Calculated properties

- H_O (one H on an O site) in amorphous In-Ga-Zn oxide with In:Ga:Zn = 1:3:2, mean over 3 sites with 2 In + 1 Ga + 1 Zn around the site: DFT-HSE06 (remark: a learned potential made the glass; not checked against measurements) lowest saddle-point energy relative to the metal-bound H state for a single hop to a hydroxyl, q = +1 1.17 eV, ΔE‡ of the lowest-barrier H hop among metals, defect charge +1 2.10 eV
- H_i in a-In-Ga-Zn-O (In:Ga:Zn = 4:1:1), mean over sites: DFT-HSE06 (remark: a learned potential made the glass; not checked against measurements; only 5 of 28 sites gave a value; in r2SCAN it would probably ionise first at most sites; a larger cell would probably lower r2SCAN's barrier at most sites) lowest saddle-point energy relative to the metal-bound H state for a single hop to a hydroxyl, q = -1 1.23 eV